Simulation summary

Stillinger-Weber (force field) run on Hg5ZnSe5Te (P3, #143) finished: c44 = 17.67 GPa, Poisson's ratio (Hill) = 0.335, isotropic aggregate VP = 3.164 km/s, S-wave velocity of the polycrystalline material = 1.575 km/s, Debye temperature from elastic constants = 173.2 K
PET-OMAD-S (machine-learned potential) run on Lu3Rh2Pt (P4/mmm, #123) finished: c44 = 44.69 GPa, Poisson's ratio (Hill) = 0.384, isotropic aggregate VP = 3.502 km/s, S-wave velocity of the polycrystalline material = 1.520 km/s, Debye temperature from elastic constants = 193.2 K
SevenNet-0 (machine-learned potential) run on Ca3SiO5 (tricalcium silicate) (I4/mcm, #140) finished: c44 = 64.32 GPa, Poisson's ratio (Hill) = 0.259, isotropic aggregate VP = 7.081 km/s, S-wave velocity of the polycrystalline material = 4.036 km/s, Debye temperature from elastic constants = 573.4 K
PET-OMat-S (machine-learned potential) run on Co5Al4Ge (P4/mmm, #123) finished: c44 = 107.0 GPa, Poisson's ratio (Hill) = 0.304, isotropic aggregate VP = 6.358 km/s, S-wave velocity of the polycrystalline material = 3.374 km/s, Debye temperature from elastic constants = 493.9 K
AM05+U run on RbKZnSe (F-43m, #216) finished: c44 = 11.01 GPa, Poisson's ratio (Hill) = 0.257, isotropic aggregate VP = 2.821 km/s, S-wave velocity of the polycrystalline material = 1.612 km/s, Debye temperature from elastic constants = 166.9 K
PET-OMat-S (machine-learned potential) run on Ba2Ag2Pd2Sb3 (I-4m2, #119) finished: c44 = 20.01 GPa, Poisson's ratio (Hill) = 0.317, isotropic aggregate VP = 3.330 km/s, S-wave velocity of the polycrystalline material = 1.724 km/s, Debye temperature from elastic constants = 189.3 K
MACE-MPA-0 (machine-learned potential) run on PtRu8 (I4/mmm, #139) finished: c44 = 251.1 GPa, Poisson's ratio (Hill) = 0.235, isotropic aggregate VP = 6.671 km/s, S-wave velocity of the polycrystalline material = 3.924 km/s, Debye temperature from elastic constants = 535.0 K
DFT (PBEsol) run on Hg2Zn4SeTe5 (P3m1, #156) finished: c44 = 17.40 GPa, Poisson's ratio (Hill) = 0.323, isotropic aggregate VP = 3.352 km/s, S-wave velocity of the polycrystalline material = 1.715 km/s, Debye temperature from elastic constants = 185.9 K
PET-OMat-S (machine-learned potential) run on Hf3RuC2N2 (R-3m) finished: c44 = 167.2 GPa, Poisson's ratio (Hill) = 0.244, isotropic aggregate VP = 6.007 km/s, S-wave velocity of the polycrystalline material = 3.496 km/s, Debye temperature from elastic constants = 512.4 K
PET-OMat-S (machine-learned potential) run on LaIr2SnSi (I4mm) finished: c44 = 75.81 GPa, Poisson's ratio (Hill) = 0.253, isotropic aggregate VP = 4.388 km/s, S-wave velocity of the polycrystalline material = 2.522 km/s, Debye temperature from elastic constants = 307.0 K
MACE-MPA-0 (machine-learned potential) run on ScAlSi2 (P-3m1, #164) finished: c44 = 41.44 GPa, Poisson's ratio (Hill) = 0.342, isotropic aggregate VP = 6.510 km/s, S-wave velocity of the polycrystalline material = 3.193 km/s, Debye temperature from elastic constants = 407.4 K
DFT (PBEsol) run on PtCuGaMg (F-43m, #216) finished: c44 = 70.91 GPa, Poisson's ratio (Hill) = 0.402